Calculated properties

When the Tl_In defect (site 1 of 2) in rhombohedral InSnSb (R3m) (sublattice concentration 1/8) is calculated with r2SCAN+SOC, the DOS near E_F (about ±0.4 eV) is 0.393 states/eV per atom.
We ran DFT-PBEsol on the Ag_Pt defect in orthorhombic Pt2Cu5Ge (Pbam) (sublattice concentration 1/8) and found that its DOS near E_F (about ±0.4 eV) is 0.335 states/eV per atom.
When hexagonal YRh4Ga6 (P-6m2) is calculated with r2SCAN+SOC, the DOS near E_F (about ±0.4 eV) is 0.378 states/eV per atom.
When a vanadium substitutional on Ti in cubic Ti2Ir6B (Fm-3m) (sublattice concentration 1/8) is calculated with DFT (r2SCAN), the DOS near E_F (about ±0.4 eV) is 0.456 states/eV per atom.
When the Sb_Ge defect (site 3 of 5) in monoclinic Ge5Si2C (Pm) (sublattice concentration 1/20) is calculated with hybrid DFT (HSE06), the DOS near E_F (about ±0.4 eV) is 0.069 states/eV per atom.
When orthorhombic In4NAs3 (Amm2) is calculated with WC, the DOS near E_F (about ±0.4 eV) is 0.183 states/eV per atom.
We ran HSE12s on In substituting for Zn in LaAu2Zn2 (I4/mmm) (1 in 10) and found that its DOS near E_F (about ±0.4 eV) is 0.471 states/eV per atom.
We ran DFT-PBEsol on the neutral Ni_Ga defect (4-fold site) in tetragonal La2Ni4InGa3 (P-4m2) (supercell of 30 atoms) and found that its DOS near E_F (about ±0.4 eV) is 0.774 states/eV per atom.
We ran BEEF-vdW on LaAgCuZn3 (P-6m2) and found that its DOS near E_F (about ±0.4 eV) is 0.503 states/eV per atom.
When the Tl_In defect (site 2 of 2) in hexagonal Zr3In (P6_3/mmc) (sublattice concentration 1/8) is calculated with r2SCAN+SOC, the DOS near E_F (about ±0.4 eV) is 0.892 states/eV per atom.
We ran DFT (r2SCAN) on Pb substituting for Mg in Mg2PdAu6 (C2/m) (1 in 8) and found that its DOS near E_F (about ±0.4 eV) is 0.280 states/eV per atom.
When the Pb_Si defect in tetragonal ScAl2Si (I-4m2) (dopant: Pb, 20%) is calculated with mBEEF, the DOS near E_F (about ±0.4 eV) is 0.352 states/eV per atom.
We ran DFT (r2SCAN) on monoclinic MgHgCu8P4 (C2/m) (remark: doubtful: the cells may differ in a second way, such as a distortion that only some of them made, so their differences needn't come from the stated change) and found that its DOS near E_F (about ±0.4 eV) is 0.221 states/eV per atom.
We ran DFT (LDA) on a neutral S interstitial in Zr4SnS8 (R-3m) (26-atom cell) and found that its DOS near E_F (about ±0.4 eV) is 0.392 states/eV per atom.
We ran HSEsol on a neutral Sr interstitial in SrCa2YPd (P4/mmm) (30-atom cell) and found that its DOS near E_F (about ±0.4 eV) is 0.824 states/eV per atom.
We ran r2SCAN+D3(BJ) on the neutral Mg_Ca defect in tetragonal Ca2MgZn4Ge3 (P-4m2) (supercell of 30 atoms) and found that its DOS near E_F (about ±0.4 eV) is 0.197 states/eV per atom.
When a neutral As-on-Ni antisite in Nb4NiAs (P4/mcc) (24-atom cell) is calculated with hybrid DFT (HSE06), the DOS near E_F (about ±0.4 eV) is 0.577 states/eV per atom.
We ran hybrid DFT (HSE06) on a neutral Nb vacancy in NbWMo2 (Fm-3m) (32-atom cell) and found that its DOS near E_F (about ±0.4 eV) is 0.506 states/eV per atom.
When the neutral Zn_Cu defect in hexagonal Mg2Cu3Zn (P6_3/mmc) (supercell of 36 atoms) is calculated with r2SCAN+D4, the DOS near E_F (about ±0.4 eV) is 0.317 states/eV per atom.
We ran DFT (r2SCAN) on a vanadium substitutional on Mo in hexagonal Mo2CSi (P-6m2) (sublattice concentration 1/18) and found that its DOS near E_F (about ±0.4 eV) is 0.507 states/eV per atom.
When Co substituting for Ir in Y3Ir2Pd (Cmmm) (25% Co) is calculated with DFT (r2SCAN), the DOS near E_F (about ±0.4 eV) is 0.463 states/eV per atom and the spin polarization P close to the Fermi level is 0.54 %.
When the neutral Va_V defect in rhombohedral V2Mo2Al3 (R-3m) (supercell of 28 atoms) is calculated with DFT-PBEsol, the DOS near E_F (about ±0.4 eV) is 0.612 states/eV per atom.
When the neutral Ir_Zn defect in cubic Ir7Zn (Fm-3m) (supercell of 32 atoms) is calculated with DFT-PBEsol (remark: doubtful), the DOS near E_F (about ±0.4 eV) is 0.854 states/eV per atom.
When hexagonal Ag3In (P6_3/mmc) is calculated with DFT (r2SCAN) (remark: doubtful), the DOS near E_F (about ±0.4 eV) is 0.308 states/eV per atom.
When Cr substituting for V in VNi7 (Fm-3m) (1 in 4) is calculated with DFT-PBEsol, the DOS near E_F (about ±0.4 eV) is 1.485 states/eV per atom, the spin polarization P close to the Fermi level is -11.61 %, the net spin magnetization integrated over the cell is 7.96 μ_B and the maximum atom-resolved spin moment is 1.854 μ_B.
When orthorhombic TiCu2Ni3 (Imm2) is calculated with r2SCAN+rVV10, the DOS near E_F (about ±0.4 eV) is 0.694 states/eV per atom and the TiCu5–TiNi5 mixing energy (F-43m endmembers as reference) is 6.267 meV per atom.
We ran optB86b-vdW on the Ta_Hf defect in tetragonal HfCoAl2 (P4/mmm) (sublattice concentration 1/8) and found that its DOS near E_F (about ±0.4 eV) is 0.631 states/eV per atom, its spin polarization P close to the Fermi level is -2.68 % and its maximum atom-resolved spin moment is 0.398 μ_B.
When tetragonal NbCo3Al2 (P4/mmm) is calculated with WC, the DOS near E_F (about ±0.4 eV) is 0.624 states/eV per atom.
When MnRu3Ir2 (P2/m) is calculated with DFT-PBEsol, the DOS near E_F (about ±0.4 eV) is 1.014 states/eV per atom, the spin polarization P close to the Fermi level is 2.19 %, the maximum atom-resolved spin moment is 1.653 μ_B and the MnIr5–MnRu5 mixing energy (P2/m endmembers as reference) is -41.11 meV per atom.
We ran DFT (LDA) on a neutral Kr interstitial in Ir2Al3 (P-3m1) (45-atom cell) and found that its DOS near E_F (about ±0.4 eV) is 0.382 states/eV per atom.
When a neutral Se vacancy in Sc5Se4 (I4/m) (27-atom cell) is calculated with hybrid DFT (HSE06), the DOS near E_F (about ±0.4 eV) is 0.688 states/eV per atom.
We ran DFT (r2SCAN) on Cd substituting for Pd (site 1 of 2) in D022 NbPd3 (I4/mmm) (1 in 27) and found that its DOS near E_F (about ±0.4 eV) is 0.494 states/eV per atom.